Relaxed structures from a DFT study of interstitial H near the interface of amorphous SiO2 on monolayer MoS2

They can include metastable forms and reference structures, such as a clean host or a free molecule. Learned potentials proposed many of the starting structures, and made any amorphous part.

A periodic cell (H17Mo32O172S64Si82, net moment 1 μB), relaxed in HSE06+D3(BJ):
367
Lattice="12.6898 10.9897 0 -12.6898 10.9897 0 0 0 22.2049" pbc="T T T"
S -0.727 2.767 1.499
S -5.505 5.546 1.531
S -2.343 5.566 1.51
S -7.079 8.301 1.539
S -3.898 8.309 1.539
S 5.609 8.292 1.538
S 8.789 8.297 1.527
S -11.832 11.048 1.545
S -5.496 11.047 1.538
S -2.315 11.036 1.536
S 0.851 11.044 1.544
S 4.019 11.048 1.532
S 7.191 11.043 1.521
S 10.371 11.026 1.516
S -8.669 11.054 1.547
S -7.078 13.792 1.548
S -3.903 13.784 1.534
S -0.731 13.791 1.528
S 2.435 13.8 1.53
S 5.61 13.797 1.525
S 8.782 13.788 1.519
S -5.494 16.526 1.541
S -2.313 16.536 1.53
S 0.856 16.546 1.532
S 4.02 16.541 1.536
S -0.739 19.281 1.539
S 2.442 2.823 1.57
S 4.016 5.54 1.567
S 0.867 5.557 1.601
S -0.722 8.288 1.572
S 2.439 8.29 1.593
S 2.448 19.29 1.569
Mo -0.78 4.605 2.997
Mo 10.367 12.86 3.05
Mo 0.859 1.885 3.086
Mo -3.915 4.631 3.058
Mo 2.458 4.638 3.139
Mo -5.485 7.379 3.064
Mo -2.321 7.389 3.083
Mo 0.86 7.392 3.14
Mo 4.04 7.378 3.094
Mo 7.21 7.378 3.063
Mo -10.251 10.137 3.088
Mo -7.081 10.135 3.078
Mo -3.912 10.128 3.073
Mo -0.732 10.13 3.087
Mo 2.443 10.149 3.088
Mo 5.61 10.136 3.067
Mo 8.778 10.122 3.057
Mo -8.661 12.88 3.089
Mo -5.488 12.875 3.079
Mo -2.317 12.874 3.07
Mo 0.855 12.881 3.071
Mo 4.026 12.884 3.062
Mo 7.197 12.875 3.058
Mo -7.069 15.619 3.088
Mo -3.896 15.616 3.069
Mo -0.731 15.627 3.064
Mo 2.438 15.627 3.074
Mo 5.605 15.623 3.069
Mo -2.323 18.367 3.068
Mo 0.847 18.369 3.079
Mo 4.029 18.363 3.079
Mo -0.737 21.113 3.07
S -0.745 2.815 4.572
S 2.44 2.779 4.64
S -5.491 5.545 4.602
S -2.316 5.537 4.583
S 4.067 5.552 4.64
S -7.066 8.288 4.594
S -3.916 8.297 4.611
S -0.755 8.314 4.638
S 2.466 8.331 4.634
S 5.638 8.299 4.596
S 8.784 8.296 4.601
S -11.847 11.042 4.621
S -5.492 11.045 4.616
S -2.333 11.041 4.598
S 7.2 11.049 4.598
S 10.354 11.033 4.583
S -8.663 11.053 4.617
S 0.852 11.062 4.623
S 4.035 11.072 4.604
S -7.066 13.787 4.627
S -3.895 13.789 4.612
S -0.729 13.804 4.59
S 2.443 13.794 4.608
S 5.615 13.79 4.603
S 8.788 13.784 4.591
S -5.47 16.54 4.609
S -2.317 16.535 4.601
S 0.847 16.537 4.613
S 4.025 16.533 4.614
S -0.742 19.284 4.612
S 2.438 19.285 4.617
S 0.968 5.616 4.806
H 1.827 6.11 5.762
H -1.751 6.384 6.747
H -7.752 8.831 6.748
H 4.931 8.852 6.727
O -1.54 1.337 7.106
O -1.589 12.391 7.106
O -8.051 9.545 7.315
O 4.613 9.543 7.315
H -0.847 17.711 7.253
H 10.754 11.532 7.467
H -1.888 11.554 7.465
O -1.75 3.925 7.679
O -1.68 6.567 7.692
O 9.662 9.115 7.747
O -1.714 14.968 7.679
H -2.49 19.298 7.712
H -2.425 8.325 7.762
O -2.993 9.111 7.772
O -1.644 17.645 7.782
O 0.62 2.718 7.895
O 0.622 13.72 7.908
Si -1.008 2.537 8.033
O -5.489 9.839 8.019
O 7.176 9.854 8.005
Si -1.008 13.563 8.04
Si -7.036 10.088 8.44
Si 5.631 10.093 8.434
Si -1.884 5.239 8.621
Si -1.854 16.268 8.637
Si 8.393 9.075 8.742
O -7.413 11.638 8.691
O 5.262 11.643 8.687
Si -4.273 9.055 8.754
O -9.601 13.131 8.86
O 3.086 13.134 8.863
O -4.671 7.536 9.137
O 7.982 7.565 9.145
Si 1.531 2.33 9.19
Si 1.532 13.322 9.199
O -3.352 16.324 9.226
O -3.365 5.266 9.268
O -6.075 5.386 9.503
Si -8.142 12.811 9.506
Si 4.544 12.815 9.51
O -7.196 14.108 9.453
O 5.495 14.107 9.456
O -6.063 16.369 9.499
O -1.302 2.218 9.612
O -1.304 13.225 9.616
O 0.916 0.911 9.749
O -0.71 5.183 9.725
O 0.909 11.903 9.75
Si -4.656 6.085 9.814
O -7.195 9.286 9.828
O 5.48 9.295 9.825
O -0.697 16.141 9.755
Si -4.657 17.098 9.805
O -3.958 9.806 10.146
O 8.724 9.838 10.122
O 1.274 3.474 10.325
O 4.061 5.127 10.265
Si -7.153 15.481 10.292
Si 5.532 15.479 10.296
O 4.054 16.106 10.272
O 1.656 6.054 10.42
O -1.51 10.748 10.419
O 11.184 10.739 10.427
O 1.29 14.454 10.351
O 1.654 17.041 10.44
Si -0.549 1.053 10.452
Si -0.556 12.052 10.451
Si 0.564 4.889 10.668
O 3.694 7.631 10.725
Si 0.576 15.864 10.698
O 3.704 18.614 10.726
Si 3.133 6.178 11.047
Si -8.154 8.934 11.053
Si 4.524 8.941 11.052
Si -3.004 10.691 11.059
Si 9.684 10.697 11.054
O -3.591 12.209 11.144
O 9.112 12.22 11.148
O -8.302 12.509 11.086
O 4.386 12.512 11.09
Si 3.137 17.165 11.056
O -9.229 10.113 11.306
O 3.45 10.12 11.308
O -4.585 6.046 11.432
O -4.57 17.04 11.421
O -6.83 15.333 11.88
O 5.858 15.33 11.883
O -0.243 1.452 11.991
O -2.144 5.978 11.998
O -0.252 12.448 11.991
O -2.132 16.955 12.002
Si -8.948 11.474 12.134
Si 3.733 11.479 12.137
O -3.53 3.652 12.216
O -3.536 14.638 12.198
O 0.167 5 12.252
O 0.178 15.979 12.28
Si -3.544 5.274 12.384
O -7.201 8.759 12.354
O 5.479 8.764 12.352
O -5.701 13.129 12.436
Si -4.082 13.125 12.387
O 6.994 13.13 12.438
Si 8.614 13.127 12.394
Si -3.539 16.259 12.376
O 0.74 10.062 12.517
O 0.744 21.045 12.518
O -2.966 10.085 12.565
O 9.705 10.076 12.554
O 3.099 5.936 12.656
O -0.182 7.61 12.749
O -10.326 12.106 12.675
O 2.356 12.115 12.675
O 3.106 16.924 12.665
O -0.177 18.592 12.758
Si -0.813 6.132 12.891
Si -11.854 11.637 12.885
Si 0.828 11.644 12.885
Si -0.808 17.114 12.905
Si -6.625 14.284 13.082
Si 6.069 14.284 13.085
O -7.915 11.069 13.316
O 4.763 11.071 13.321
Si 0.683 8.759 13.465
Si -6.901 9.822 13.541
Si 5.778 9.825 13.543
O -5.384 10.338 13.545
O 7.294 10.341 13.549
Si 0.686 19.745 13.469
O 2.189 8.19 13.699
O -3.614 12.319 13.731
O 9.076 12.311 13.734
O -8.018 13.764 13.729
O 4.678 13.765 13.736
O 2.193 19.18 13.703
Si -3.832 10.7 13.801
Si 8.849 10.694 13.797
O -3.808 5.591 13.934
O -3.809 16.571 13.926
Si 2.763 6.711 14.034
Si 2.769 17.702 14.041
O -5.812 14.9 14.349
O 6.884 14.904 14.348
O 0.426 0.865 14.42
O -1.271 5.98 14.44
O 0.417 11.859 14.42
O -1.275 16.968 14.451
O 1.603 5.975 14.916
O 4.131 6.821 14.902
O -7.165 9.091 14.943
O 5.513 9.091 14.943
O 0.059 9.273 14.883
O 1.609 16.968 14.926
O 4.138 17.812 14.907
O 0.06 20.259 14.884
Si -2.765 6.043 15.075
Si -2.774 17.022 15.075
O 2.831 3.819 15.249
O -3.329 10.087 15.187
O 9.355 10.072 15.179
Si -8.606 13.828 15.241
Si 4.092 13.834 15.248
O 2.835 14.809 15.255
O -3.331 7.482 15.529
O -3.346 18.457 15.533
Si 0.287 10.727 15.567
Si 0.282 21.714 15.568
Si -7.874 7.954 15.834
Si 4.809 7.95 15.833
O -9.084 12.381 15.76
O 3.621 12.387 15.771
Si -5.909 14.662 15.947
Si 6.788 14.672 15.948
Si 1.81 4.795 16.009
Si 1.817 15.786 16.016
O -2.741 5.017 16.318
Si -3.437 8.903 16.274
Si 9.247 8.893 16.27
O -7.478 14.413 16.254
O 5.219 14.428 16.256
O -2.755 15.99 16.313
O -11.036 10.704 16.408
O 1.668 10.704 16.393
O -5.075 13.34 16.405
O 7.619 13.349 16.408
O 0.521 3.914 16.485
O -0.893 11.194 16.518
O 11.781 11.194 16.505
O 0.527 14.907 16.493
O -9.023 8.671 16.715
O 3.661 8.661 16.721
O -5.292 4.915 16.808
O -5.303 15.895 16.812
O -6.76 7.385 16.88
O 5.927 7.381 16.876
Si -10.001 11.809 16.957
Si 2.695 11.808 16.958
O -4.833 9.12 17.09
O 7.854 9.116 17.091
O -2.175 8.928 17.261
O -2.176 19.909 17.252
O 2.442 5.421 17.367
O 2.451 16.41 17.374
Si -3.816 4.911 17.521
Si -3.825 15.89 17.52
O -3.061 12.104 17.569
O 9.622 12.103 17.577
O 1.894 2.014 17.689
O 1.893 12.997 17.691
Si -4.306 13.08 17.819
Si 8.386 13.091 17.823
Si 0.626 3.018 17.858
Si -6.019 8.388 17.939
Si 6.668 8.381 17.938
Si -1.513 11.812 17.863
Si 11.173 11.808 17.858
Si 0.631 14.008 17.864
O -9.058 11.038 18.011
O 3.632 11.032 18.014
Si -8.839 9.439 18.128
Si 3.849 9.432 18.133
O -0.701 2.176 18.208
O -0.7 13.172 18.215
O -3.704 3.523 18.334
O -3.715 14.504 18.337
O -3.512 6.135 18.498
O -7.249 9.3 18.528
O 5.439 9.291 18.531
O -3.513 17.115 18.494
O -0.032 8.512 18.742
Si -1.546 9.087 18.737
O -0.032 19.492 18.731
Si -1.546 20.068 18.728
H -5.888 11.781 18.763
H 6.806 11.798 18.777
Si 2.104 5.235 18.956
O -1.44 10.689 19.038
O 11.252 10.68 19.028
O -5.314 12.524 18.95
O 7.374 12.547 18.956
Si 2.112 16.225 18.963
O 0.994 4.041 19.056
O -9.972 8.842 19.107
O 2.717 8.842 19.116
O 1.005 15.027 19.063
O -5.284 7.795 19.247
O 7.405 7.785 19.245
H 3.964 4.138 19.536
O 1.501 6.579 19.578
Si 1.307 8.178 19.607
H 3.971 15.131 19.552
O 1.506 17.569 19.582
Si -3.81 18.205 19.649
Si 1.308 19.169 19.599
Si -3.81 7.224 19.654
O -2.596 8.308 19.707
O -2.596 19.289 19.699
O 3.447 4.901 19.79
O 3.453 15.895 19.801
O -3.87 6.576 21.12
O 0.969 8.732 21.078
O -3.865 17.555 21.116
O 0.967 19.734 21.065
H -4.655 6.103 21.402
H -4.649 17.081 21.397
H 1.639 19.656 21.749
H 1.636 8.633 21.765

A periodic cell (H17Mo32O172S64Si82, charge -1), relaxed in HSE06+D3(BJ):
367
Lattice="12.6898 10.9897 0 -12.6898 10.9897 0 0 0 22.2049" pbc="T T T"
S -0.75 2.777 1.58
S 2.417 2.78 1.584
S -5.506 5.513 1.585
S -2.331 5.523 1.583
S 0.835 5.528 1.585
S 4.003 5.519 1.586
S -7.095 8.268 1.585
S -3.917 8.274 1.583
S -0.76 8.26 1.588
S 2.425 8.267 1.615
S 5.593 8.269 1.585
S 8.771 8.277 1.583
S -11.857 11.018 1.59
S -8.688 11.018 1.586
S -5.515 11.013 1.582
S -2.338 11.004 1.577
S 0.835 11.013 1.584
S 4.006 11.017 1.584
S 7.18 11.017 1.584
S 10.354 11.011 1.582
S -7.097 13.762 1.583
S -3.923 13.754 1.576
S -0.749 13.76 1.572
S 2.423 13.768 1.58
S 5.6 13.764 1.583
S 8.772 13.76 1.582
S -5.512 16.502 1.582
S -2.334 16.508 1.577
S 0.84 16.515 1.582
S 4.009 16.508 1.587
S -0.758 19.255 1.591
S 2.429 19.259 1.615
Mo 0.835 1.861 3.121
Mo -3.913 4.601 3.118
Mo -0.751 4.612 3.117
Mo 2.417 4.608 3.125
Mo 4.011 7.345 3.126
Mo 7.188 7.349 3.11
Mo -5.499 7.351 3.112
Mo -2.34 7.351 3.125
Mo 0.825 7.351 3.131
Mo -10.27 10.11 3.132
Mo -7.1 10.105 3.122
Mo -3.929 10.093 3.118
Mo -0.753 10.092 3.118
Mo 2.422 10.109 3.128
Mo 5.593 10.105 3.121
Mo 8.764 10.097 3.12
Mo -5.509 12.845 3.118
Mo -2.337 12.84 3.112
Mo 0.837 12.847 3.114
Mo 7.185 12.849 3.121
Mo 10.355 12.845 3.119
Mo -8.685 12.851 3.118
Mo 4.01 12.851 3.116
Mo -7.1 15.591 3.12
Mo -3.919 15.585 3.111
Mo -0.75 15.595 3.108
Mo 2.422 15.595 3.124
Mo 5.595 15.592 3.122
Mo -2.342 18.338 3.119
Mo 0.829 18.339 3.127
Mo 4.013 18.334 3.126
Mo -0.753 21.088 3.124
S -0.749 2.787 4.639
S -7.081 8.26 4.641
S 5.607 8.26 4.641
S -2.345 11.002 4.641
S 10.345 11.01 4.648
S -0.749 13.768 4.631
S -5.503 16.505 4.649
S -2.34 16.501 4.645
S 2.419 2.776 4.66
S -5.499 5.52 4.654
S -2.337 5.521 4.661
S 0.828 5.52 4.668
S 4.007 5.516 4.663
S -3.927 8.264 4.659
S -0.76 8.266 4.668
S 2.42 8.27 4.663
S 8.761 8.262 4.653
S -11.861 11.024 4.666
S -8.683 11.031 4.658
S -5.511 11.016 4.658
S 0.83 11.02 4.659
S 4.008 11.031 4.655
S 7.181 11.019 4.659
S -7.096 13.761 4.658
S -3.917 13.756 4.654
S 2.422 13.76 4.656
S 5.597 13.762 4.659
S 8.775 13.762 4.66
S 0.828 16.505 4.66
S 4.011 16.504 4.663
S -0.758 19.253 4.662
S 2.422 19.258 4.662
H -7.765 8.734 6.844
H 4.866 8.739 6.839
O -1.718 1.536 7.156
O -1.692 12.412 7.173
H -0.866 17.708 7.222
O -8.078 9.465 7.382
O 4.585 9.484 7.374
H -1.606 11.479 7.386
H 10.842 11.65 7.521
O -1.742 4.106 7.663
O -1.755 6.811 7.721
H -2.463 7.98 7.702
O -3.026 8.902 7.691
O 9.646 9.067 7.728
H -0.482 9.527 7.721
H 0.109 9.98 7.658
O -1.725 14.966 7.698
H -2.515 19.244 7.699
O -1.659 17.641 7.758
O 0.576 2.78 7.877
O 0.607 13.692 7.906
O -5.501 9.838 7.984
O 7.167 9.837 7.987
Si -1.067 2.717 8.052
Si -1.024 13.561 8.07
Si -7.028 10.097 8.435
Si 5.631 10.092 8.437
Si -1.885 5.502 8.542
O 5.249 11.648 8.619
O -7.453 11.654 8.597
Si -1.859 16.278 8.636
Si -4.257 9.018 8.677
Si 8.388 9.071 8.732
O 3.085 13.143 8.844
O -9.625 13.179 8.811
Si 1.508 2.411 9.155
O -4.801 7.578 9.201
O 7.959 7.574 9.177
Si 1.535 13.334 9.197
O -3.352 16.344 9.234
O -3.36 5.334 9.282
Si -8.172 12.812 9.445
O -7.2 14.094 9.435
O -6.073 5.365 9.501
Si 4.544 12.804 9.479
O 5.499 14.089 9.454
O -6.066 16.362 9.497
O -1.308 2.345 9.638
O 0.901 0.995 9.74
O -0.71 5.275 9.693
O -1.275 13.265 9.661
O -0.686 16.184 9.742
Si -4.663 6.108 9.811
O 0.929 11.928 9.788
Si -4.668 17.099 9.815
O -7.168 9.408 9.886
O 5.523 9.374 9.874
O -3.913 9.841 10.038
O 8.739 9.863 10.09
O 1.285 3.56 10.289
O 4.048 5.095 10.262
O 1.308 14.494 10.323
Si -7.162 15.464 10.276
Si 5.537 15.468 10.285
O 4.046 16.078 10.257
Si -0.565 1.153 10.435
O 1.674 6.129 10.42
O 11.178 10.828 10.38
O 1.671 17.08 10.421
O -1.478 10.777 10.455
Si -0.538 12.081 10.489
Si 0.547 4.977 10.614
O 3.803 7.601 10.694
Si 0.594 15.902 10.675
O 3.779 18.601 10.662
Si 3.152 6.185 11.032
Si -3.005 10.691 11.008
Si 9.688 10.738 11.018
O -8.336 12.467 11.018
Si 3.164 17.177 11.022
Si -8.142 8.944 11.055
Si 4.564 8.935 11.071
O -3.592 12.214 11.12
O 9.082 12.244 11.135
O 4.391 12.458 11.051
O -9.272 10.068 11.332
O -4.625 6.048 11.444
O 3.448 10.07 11.355
O -4.577 17.031 11.431
O -6.826 15.322 11.862
O 5.835 15.319 11.879
O -0.259 1.492 11.991
O -2.164 6.014 11.999
O -0.223 12.488 12.026
O -2.133 16.945 11.999
Si -8.974 11.461 12.097
Si 3.749 11.457 12.131
O -3.531 3.667 12.225
O 0.172 5.057 12.217
O -3.536 14.631 12.201
O 0.197 16.008 12.259
Si -3.558 5.295 12.37
O -7.226 8.749 12.382
O 5.514 8.755 12.375
O -5.701 13.12 12.429
Si -4.08 13.113 12.368
Si 8.616 13.148 12.394
Si -3.539 16.25 12.379
O -3.013 10.065 12.513
O 0.743 10.09 12.532
O 9.727 10.102 12.517
O 6.997 13.137 12.469
O 0.713 21.066 12.503
O 3.126 5.962 12.649
O 3.124 16.961 12.637
O -10.338 12.112 12.653
O 2.388 12.118 12.679
O -0.2 18.611 12.747
O -0.208 7.648 12.763
Si -0.823 6.157 12.87
Si -11.87 11.66 12.864
Si 0.856 11.667 12.902
Si -0.805 17.122 12.891
Si -6.619 14.281 13.067
Si 6.064 14.296 13.091
O -7.921 11.092 13.278
O 4.797 11.08 13.31
Si 0.671 19.764 13.45
Si 0.678 8.78 13.468
Si -6.924 9.84 13.541
Si 5.808 9.835 13.547
O -5.403 10.338 13.563
O 7.326 10.342 13.552
O 2.182 8.204 13.695
O -3.61 12.302 13.709
O 9.102 12.321 13.723
O -8.012 13.772 13.719
O 4.679 13.762 13.745
O 2.176 19.195 13.683
Si -3.84 10.683 13.767
Si 8.883 10.704 13.774
O -3.812 5.597 13.932
O -3.796 16.567 13.932
Si 2.771 6.73 14.022
Si 2.769 17.723 14.014
O -5.804 14.907 14.33
O 0.427 0.88 14.409
O -1.265 5.978 14.428
O 0.47 11.882 14.444
O 6.864 14.938 14.354
O -1.26 16.966 14.442
O 1.62 5.984 14.909
O 4.136 6.852 14.899
O 0.07 9.296 14.894
O 1.615 16.971 14.894
O 4.13 17.839 14.894
O 0.057 20.273 14.874
O -7.217 9.147 14.96
O 5.532 9.12 14.957
Si -2.758 6.036 15.062
O -3.313 10.07 15.149
Si -2.756 17.024 15.072
O 2.836 3.817 15.243
O 9.397 10.072 15.152
Si -8.595 13.837 15.23
Si 4.093 13.834 15.254
O 2.841 14.815 15.258
O -3.317 7.471 15.544
O -3.322 18.463 15.529
Si -12.394 10.738 15.553
Si 0.298 10.745 15.579
Si -7.889 7.975 15.832
Si 4.817 7.975 15.832
O -9.059 12.389 15.758
O 3.613 12.39 15.78
Si -5.898 14.678 15.928
Si 6.784 14.688 15.949
Si 1.822 4.804 15.997
Si 1.818 15.801 15.997
O -7.467 14.432 16.239
O -2.74 5.008 16.309
Si -3.421 8.907 16.255
Si 9.272 8.905 16.254
O 5.218 14.425 16.269
O -2.735 16.002 16.32
O -11.013 10.707 16.379
O 1.658 10.713 16.441
O -5.066 13.357 16.391
O 7.624 13.364 16.392
O 0.532 3.928 16.481
O -0.9 11.226 16.503
O 11.81 11.206 16.51
O 0.529 14.92 16.478
O -9.039 8.652 16.745
O 3.672 8.689 16.723
O -5.294 4.924 16.821
O -5.29 15.912 16.791
O -6.753 7.406 16.855
O 5.935 7.401 16.875
Si -9.988 11.812 16.943
Si 2.694 11.823 16.978
O -4.819 9.135 17.072
O 7.874 9.13 17.069
O -2.159 8.952 17.245
O -2.157 19.922 17.246
O 2.46 5.426 17.356
O 2.44 16.439 17.355
Si -3.808 4.913 17.517
O 9.636 12.116 17.548
Si -3.819 15.904 17.515
O -3.064 12.118 17.574
O 1.896 2.012 17.673
O 1.897 13.023 17.701
Si 0.638 3.027 17.849
Si 11.183 11.825 17.85
Si -4.31 13.095 17.811
Si 8.393 13.094 17.803
Si -6.006 8.4 17.917
Si 6.685 8.406 17.924
Si -1.512 11.832 17.856
Si 0.63 14.03 17.855
O -9.051 11.043 18.005
O 3.638 11.055 18.033
Si -8.831 9.445 18.14
Si 3.863 9.454 18.137
O -0.694 2.194 18.205
O -0.701 13.193 18.207
O -3.702 3.523 18.33
O -3.722 14.518 18.334
O -3.492 6.13 18.5
O -7.235 9.31 18.518
O 5.459 9.321 18.519
O -3.514 17.125 18.496
O -0.016 8.533 18.737
Si -1.533 9.103 18.724
H -5.894 11.79 18.744
H 6.804 11.796 18.738
O -0.014 19.526 18.741
Si -1.534 20.088 18.725
Si 2.12 5.246 18.944
O -5.328 12.54 18.933
O 7.385 12.532 18.931
Si 2.111 16.25 18.944
O 1.018 4.044 19.049
O -1.429 10.705 19.027
O 11.249 10.701 19.025
O 0.997 15.059 19.049
O -9.957 8.871 19.142
O 2.736 8.853 19.121
O -5.27 7.797 19.221
O 7.421 7.815 19.234
H 3.975 4.15 19.546
H 3.976 15.15 19.504
O 1.511 6.59 19.558
Si -3.797 7.231 19.642
Si 1.321 8.19 19.603
O 1.516 17.592 19.576
Si -3.801 18.223 19.646
Si 1.319 19.191 19.617
O -2.585 8.318 19.688
O -2.581 19.301 19.692
O 3.463 4.922 19.783
O 3.458 15.908 19.769
O -3.858 6.6 21.117
O 0.98 8.73 21.078
O -3.86 17.584 21.117
O 0.966 19.732 21.088
H -4.641 6.134 21.413
H -4.644 17.12 21.413
H 1.633 8.617 21.776
H 1.621 19.628 21.786
